MEAM (force field) gives a (001)-oriented monoclinic Co2Cu surface (P2/m) (12.1 Å thin film) a surface energy of 1.51 J/m². r²SCAN predicts that the (100) surface of La4BiSb (I4mm) (9.4 Å film) (remark: doubtful: it includes the strain energy of another functional's geometry) has a surface energy of 0.83 J/m². GGA-PBEsol gives a (11-20)-oriented WC-type molybdenum mononitride surface (4.3 Å thin film) (remark: doubtful: it includes the strain energy of another functional's geometry) a surface energy of 2.33 J/m². MACE-MPA-0+D3(BJ) (machine-learned potential) gives a (001)-oriented tetragonal ordered Sc0.5In0.5N surface (I41/amd) (6.8 Å thin film) a surface energy of 1.46 J/m². WC predicts that a (001)-oriented tetragonal CuAuSn surface (I4/mmm) (13.0 Å thin film) (remark: doubtful: it includes the strain energy of another functional's geometry) has a surface energy of 0.81 J/m². DFT-LDA predicts that a (010)-oriented orthorhombic ordered Mg0.6Zn0.4O surface (Immm) (6.4 Å thin film) has a surface energy of 1.11 J/m². SevenNet-l3i5 (machine-learned potential) predicts that a (110)-oriented rocksalt rubidium bromide surface (4.8 Å thin film) has a surface energy of 0.14 J/m². GGA-PBE gives a (110)-oriented L21 TiCo2Sn surface (8.6 Å thin film) a surface energy of 1.62 J/m². SevenNet-0 (machine-learned potential) gives the (11-20) surface of Cs2FI (R-3m) (7.2 Å film) a surface energy of 0.11 J/m². SevenNet-l3i5 (machine-learned potential) predicts that a (010)-oriented monoclinic Bi4PO4Cl surface (C2/m) (3.9 Å thin film) has a surface energy of 0.33 J/m². PET-OMat-S (machine-learned potential) predicts that the (11-20) surface of GeSiCSn (P3m1) (7.5 Å film) has a surface energy of 0.79 J/m². GGA-PBEsol gives the (010) surface of TlBiCl4 (Cmmm) (15.2 Å film) a surface energy of 0.03 J/m². PW91 predicts that the (100) surface of WMoO4 (Cmmm) (10.5 Å film) (remark: doubtful: it includes the strain energy of another functional's geometry) has a surface energy of 1.83 J/m². PET-OMat-S (machine-learned potential) gives the (11-20) surface of BeGePAs (R3m) (5.6 Å film) a surface energy of 0.78 J/m². GGA-PBE gives a (010)-oriented orthorhombic ordered ZnS0.4Se0.2Te0.4 surface (Imm2) (4.1 Å thin film) a surface energy of 0.22 J/m². SevenNet-0 (machine-learned potential) predicts that a (10-10)-oriented hexagonal NaSrP surface (P-62m) (13.3 Å thin film) has a surface energy of 0.53 J/m². r²SCAN gives a (10-10)-oriented trigonal Mg2SnZn3S3Se3 surface (P31m) (6.0 Å thin film) (remark: doubtful: it includes the strain energy of another functional's geometry) a surface energy of 0.39 J/m². MACE-MPA-0 (machine-learned potential) gives the (001) surface of BaSi (Cmcm) (12.5 Å film) a surface energy of 0.48 J/m². GGA-PBE predicts that a (11-20)-oriented hexagonal cadmium sulphide surface (10.5 Å thin film) has a surface energy of 0.32 J/m². DFT-LDA gives a (11-20)-oriented hexagonal RhCu surface (P-6m2) (8.0 Å thin film) (remark: doubtful: it includes the strain energy of another functional's geometry) a surface energy of 2.29 J/m². GGA-PBEsol predicts that a (100)-oriented orthorhombic Ni2GaSb surface (Pmn21) (7.3 Å thin film) has a surface energy of 1.36 J/m². PET-OMat-S (machine-learned potential) gives a (100)-oriented C38-type manganese aluminum germanide surface (7.7 Å thin film) a surface energy of 1.33 J/m². r²SCAN gives a (11-20)-oriented hexagonal SrAlGe surface (P-6m2) (10.8 Å thin film) (remark: doubtful: it includes the strain energy of another functional's geometry) a surface energy of 0.85 J/m². GGA-PBE predicts that a (100)-oriented tetragonal YScN2 surface (P4/nmm) (10.1 Å thin film) has a surface energy of 2.10 J/m². r²SCAN gives a (100)-oriented Fe2AlB2 MAB phase surface (8.7 Å thin film) (remark: doubtful: it includes the strain energy of another functional's geometry) a surface energy of 3.24 J/m². DFT-LDA gives a (100)-oriented monoclinic ordered CoGe0.5Si0.5 surface (P21) (4.5 Å thin film) (remark: doubtful: it includes the strain energy of another functional's geometry) a surface energy of 1.89 J/m². GGA-PBEsol predicts that a (11-20)-oriented trigonal PdPtSbI surface (P3m1) (6.3 Å thin film) (remark: doubtful: it includes the strain energy of another functional's geometry) has a surface energy of 0.48 J/m². WC gives a (110)-oriented orthorhombic chromium tetraboride surface (Immm) (9.7 Å thin film) (remark: doubtful: it includes the strain energy of another functional's geometry) a surface energy of 2.60 J/m². MACE-MPA-0 (machine-learned potential) gives a (11-20)-oriented trigonal lanthanum lutetium oxide surface (P3m1) (7.5 Å thin film) a surface energy of 1.00 J/m². r²SCAN gives a (010)-oriented orthorhombic Ru2Pt surface (Immm) (3.8 Å thin film) a surface energy of 2.95 J/m². PET-MAD-S 1.6 (machine-learned potential) predicts that a (11-20)-oriented rhombohedral ordered Ga0.8Al0.2Sb surface (R3m) (4.3 Å thin film) has a surface energy of 0.50 J/m². GGA-PBE predicts that a (11-20)-oriented rhombohedral Ga4C3 surface (R-3m) (5.1 Å thin film) (remark: doubtful: it includes the strain energy of another functional's geometry) has a surface energy of 1.33 J/m².